DFT results

Formula & Symmetry & Method & Bulk elastic modulus [GPa] & experiment \\
\hline
Sc6Ni2Si & Immm, no. 71 & r2SCAN & 82 & - \\
CdSbSe2Cl & C2/m, no. 12 & r2SCAN+rVV10 & 34 & - \\
rhombohedral C60 polymer (carbon) & - & r2SCAN+rVV10 & 56 & C (diamond, Fd-3m): bulk modulus 441.8 GPa (single crystal, 300.7 K, adiabatic) \\
Ho2Hg3Pb3 & Pmmm, no. 47 & r2SCAN & 61 & - \\
CuMg2GaTe4 & I-42m & r2SCAN+rVV10 & 46 & - \\
Ti4ZnN2 & Cmcm, no. 63 & r2SCAN & 193 & - \\
AgAlSnSe4 & I-4 & r2SCAN+rVV10 & 35 & - \\
InSn2Te3 & P-3m1, no. 164 & r2SCAN & 44 & - \\
LaAl2Si2 & P-3m1, no. 164 & r2SCAN & 77 & - \\
Sc2Mo & P4/nmm & r2SCAN+rVV10 & 83 & - \\
Cu2HgSnTe3Se & Cm, no. 8 & r2SCAN+rVV10 & 54 & - \\
Ag2MgSiS4 & I-42m, no. 121 & r2SCAN+rVV10 & 67 & - \\
BaGdPd4Si4 & P4/mmm & r2SCAN & 80 & - \\
SrGe2 & Pnma & r2SCAN+rVV10 & 39 & - \\
CoPtAsO6 & P312, no. 149 & r2SCAN+U & 253 & - \\
ZrTi5N4 & C2/m & r2SCAN & 212 & - \\